Calculated properties

Crystal, Space group, System, Method, Remark, Result
amorphous In-Zn oxide (In:Zn = 1:2), -, "O atom (bonded to 1 In and 2 Zn; 3.61 Å from the defect) at interstitial H (charge -1; as H on metal; nearest metals Zn at 1.6 Å, In at 2.0 Å, Zn at 2.3 Å, Zn at 2.8 Å and In at 3.3 Å)", r2SCAN, "not checked against measurements; a learned potential made the glass; usually not the lowest form at this charge; without the cell's charged background, about 0.2 eV higher per unit of positive charge; with the core hole its sign may differ", initial-state O 1s binding-energy shift (relative to its element's mean in the defect-free film) -0.29 eV; initial-state O 1s binding-energy shift (relative to the same atom without the defect) 0.02 eV
perovskite-phase CaZrO₃, -, "(001) film at +3% biaxial strain, space group Cc, pseudocubic axes a ≤ b", PBEsol, not checked against measurements, lattice constant a 4.111 Å; lattice constant b 4.111 Å; lattice constant c 3.962 Å; volume per formula unit 66.90 Å³; mean bond angle at the anions that join octahedra 147.0 degrees; largest deviation of a cell angle from 90° 1.6 degrees
monoclinic hafnium oxide, P2₁/c, "Hf self-interstitial (Hfᵢ), charge +1, spin 1/2, about C1 symmetry, nucleus: O with 5 Hf at 2.15 to 2.47 Å and 1 O at 2.43 Å, 2.47 Å from the atom with the most spin", HSE06, -, net p spin on the atom (in its PAW sphere) 0.002 electrons
amorphous indium gallium zinc oxide with an atomic ratio of In:Ga:Zn = 4:1:1, -, "In atom (bonded to 6 O; 3.98 Å from the defect) at an O vacancy holding one H (charge +1; as H on metal; the missing O was bonded to 2 In and 1 Ga; nearest metals In at 2.0 Å, In at 2.2 Å, Ga at 2.9 Å, In at 3.3 Å and In at 3.9 Å)", r2SCAN, "not checked against measurements; a learned potential made the glass; includes a lasting rearrangement of the glass; without the cell's charged background, about 0.2 eV higher per unit of positive charge; with the core hole its sign may differ", initial-state In 1s binding-energy shift (relative to its element's mean in the defect-free film) -0.41 eV; initial-state In 1s binding-energy shift (relative to the same atom without the defect) -0.04 eV
"aqueous Si(CH₂SiH₃)₂(OH)-CH₂SiH₃ + HF₂⁻ reaction (Si-C bond broken, SiC or SiCO cluster model)", -, "1 M etchant, 3 more waters treated explicitly, associative channel", ωB97M-V/C-PCM//B3LYP-D4, this method missed its lab check, "Gibbs energy of the reactant complex relative to the separated reactants (25 °C) 23.2 kJ/mol; Gibbs energy of the first transition state relative to the separated reactants (Si-F forms, 25 °C) 80.2 kJ/mol; Gibbs energy of the intermediate relative to the separated reactants (adduct, 25 °C) 61.5 kJ/mol; Gibbs energy of the second transition state relative to the separated reactants (Si-C breaks and H transfer, 25 °C) 148.7 kJ/mol; Gibbs energy of the product complex relative to the separated reactants (25 °C) -70.9 kJ/mol"
amorphous indium gallium zinc oxide with an atomic ratio of In:Ga:Zn = 4:2:3, -, "O atom (bonded to 3 In; to 3 In and 1 Zn without the defect; 2.64 Å from the defect) at an O vacancy holding one H (charge +1; as H on metal; the missing O was bonded to 1 In, 1 Ga and 2 Zn; nearest metals Ga at 1.7 Å, Zn at 2.1 Å, In at 2.5 Å, Zn at 2.8 Å and Zn at 3.5 Å)", HSE06 on r2SCAN geometries, such values missed their lab check; a learned potential made the glass, quadrupole coupling C_Q of ¹⁷O 4.97 MHz
"electron-induced breakup of a free CH₃OO molecule into structurally rearranged OCH₃⁺, a neutral oxygen atom and 2 outgoing electrons", -, parent molecule: methylperoxyl radical, CCSD(T)//ωB97X-D3(BJ), not checked against measurements, thermochemical threshold energy at 0 K 9.67 eV
Ir(111) + 8.8 O nm⁻² (terrace), -, "etch step *IrO + *O → IrO2(g) (the Ir is an adatom, and takes O from the terrace), in-plane supercell area: 1.02 nm2", r2SCAN+rVV10, not checked against measurements; a higher saddle may lie on the way; a structure isn't fully relaxed; the open-shell product is less sure, "overall barrier (largest rise from any state to a later one, desorption included) 3.56 eV"
"initially bare Si0.5Ge0.5(100), with buckled dimers (p(2×2)), after adsorbing 8.2 Br per nm²", -, "removal of one surface atom as GeBr(g), 1.23 nm² cell", rev-vdW-DF2//r2SCAN+rVV10, "not checked against measurements; a rebuilt layer, which a real surface needn't reach; an upper bound; one random arrangement of the alloy", "removal energy (at the easiest site found, with any ligands taken from the surface) 3.17 eV"
copper dialuminide, I4/mcm, "randomly located copper vacancy defects (V_Cu), Cu-site fraction 19%, overall site fraction 6.2/100", PBEsol, -, shortest distance from Cu to the nearest Cu 2.38 Å; shortest distance from Cu to the nearest Al 2.45 Å; shortest distance from Al to the nearest Al 2.67 Å
pair of neutral K and Cu atoms in vacuum, -, "lowest electronic state found, head-on collision, vs. center-of-mass energy", scalar-relativistic PBE0, not checked against measurements, distance of closest approach (at 1000 eV) 0.507 Å; distance of closest approach (at 3000 eV) 0.3383 Å
silica, P3₁21, "(0001) slab, α-quartz structure, 16.2 Å slab, cut between atomic planes 0.54 Å apart, with O outermost on both sides, reconstructed in a cell of 4.91 × 8.51 Å, for the O atom 2.33 Å below the outermost atom", r2SCAN, "may depend on the slab's thickness; the slab may have begun to change phase, so it may depend on the thickness", Bader charge -1.64 e; shortest O-Si distance 1.619 Å
interstitial C near the interface of SiO2 on the polar faces of 4H-SiC, -, "0.5 Å into the 4H-SiC from interface 1, the Si face, (0001), of 4H-SiC against SiO2, bonded to 2 C + 1 Si at charge +2, bonded to 1 C + 3 Si at charge -2", r2SCAN, one site in one model; shallow levels aren't counted; a lower state of another sort isn't counted, stable charge with the Fermi level at the VBM of 4H-SiC 2 e; stable charge with the Fermi level at the CBM of 4H-SiC -1 e
amorphous indium gallium zinc oxide with an atomic ratio of In:Ga:Zn = 1:1:2, -, "O atom (bonded to 2 In and 2 Zn at 1.94 to 2.24 Å), undefected host, quenched structure no. 5", LAK on r2SCAN geometries, such values missed their lab check; a learned potential made the glass, quadrupole coupling C_Q of ¹⁷O 2.84 MHz
gaseous BCl2(dmae), -, dmae: 2-dimethylaminoethoxo, PBE0-D3(BJ), -, dipole moment 6.95 D; HOMO energy -7.59 eV; computed HOMO-LUMO gap 7.07 eV; zero-point energy 406.0 kJ/mol; standard entropy at 298 K 404 J/(mol K); harmonic wavenumber of the strongest infrared band 1166 cm-1
aqueous species Cr(C₆H₅N₃)(H₂O)₅³⁺, -, "octahedral, quartet, ligand bound by 1 ring N, protonated at ring N; ligand, in any protonation state: benzotriazole", B3LYP-D4/C-PCM with no outer waters, -, bond length from Cr to the ligand's ring N 2.029 Å; shortest bond length from Cr to water 1.994 Å; longest bond length from Cr to water 2.018 Å